Simulation summary

r2SCAN meta-GGA predicts that Sc$_2$Y$_5$LaO$_{12}$ in P1 (at a pressure of 6 GPa) has a theoretical band gap of 5.09 eV.
HSE06 hybrid DFT gives Ti$_2$SiMoC$_4$ in P3m1 an E$_f$ of -0.02 eV per atom.
DFT (PBEsol) predicts that cesium silver bismuth chloride (Cs$_2$AgBiCl$_6$) in P4/mmm (P4/mmm site ordering, fraction of unlike pairs = 67%) has a crystal density of 4.311 g/cm³ and a mean nearest-neighbour (NN) spacing of 2.895 Å.
DFT (PBEsol) gives AuPt2CoGe2 in P-6m2 a mean atomic volume of 14.7 Å³/atom.